Formula; System; Method; Remark; Result
α-cristobalite SiO₂(101) with 4.9 single Si-OH groups per nm²; "reaction O-HfCl(OH)2* + H2O → O-Hf(OH)3* + HCl (co-reactant's ligand exchange; following O-H* + HfCl4 → O-HfCl3* + HCl and then O-HfCl3* + H2O → O-HfCl2(OH)* + HCl and then O-HfCl2(OH)* + H2O → O-HfCl(OH)2* + HCl; the grafted Hf is bonded to one O and one OH of the surface), 1.63 nm² cell"; RPBE//r2SCAN+rVV10; not checked against measurements; "pre-reaction adsorption energy, negative when bound -0.32 eV; reaction energy from separated reactants to separated products 0.38 eV; reaction energy to the adsorbed product state, referenced to the separated reactants, before desorption 0.20 eV; desorption energy of the volatile product 0.18 eV"
a-In-Zn-O (cation ratio In:Zn = 5:1); "O atom (bonded to 4 In; 3.11 Å from the defect) at an O vacancy holding one H (charge +1; as H on metal; the missing O was bonded to 4 In; nearest metals In at 2.0 Å, In at 2.2 Å, In at 2.8 Å, In at 3.0 Å and In at 3.6 Å)"; HSE06 on r2SCAN geometries; "such values missed their lab check; a learned potential made the glass"; nuclear quadrupole coupling constant C_Q of ¹⁷O 2.48 MHz
ZrCp(NMe2)3 adsorbed on Mo(110), with half a layer of O in threefold hollows (2×1); coverage 0.89 per nm², intact; vdW-DF2; "not checked against measurements; at best metastable, as a reacted form is lower in r2SCAN+rVV10"; adsorbate binding energy Eb (more negative = stronger binding) -0.80 eV
CHF₂⁻ + CF₃CH₂ fragmentation channel in DEA to gaseous CF₃CH₂CHF₂; parent molecule: 1,1,1,3,3-pentafluoropropane; r2SCAN-D4//ωB97X-D3(BJ); not checked against measurements; thermochemical reaction threshold ΔE(0 K) 3.20 eV